Simulation summary

With rev-vdW-DF2, we obtain for Zr3Nb2Se10 in C2/m a density of states within about 0.4 eV of the Fermi level of 0.377 states/eV per atom. Calculations on W6AgSe8 in R-3 with HSE06 yield a density of states within about 0.4 eV of the Fermi level of 0.364 states/eV per atom.